When monoclinic Bi(BF₄)F₂ (Cm) is calculated with r²SCAN+rVV10, the lowest optical vibration is 22 cm⁻¹, the highest vibration at Γ, with the longitudinal shift is 1238 cm⁻¹, the total width of the hyperbolic ranges is 458 cm⁻¹ and the lowest polar vibration is 22 cm⁻¹.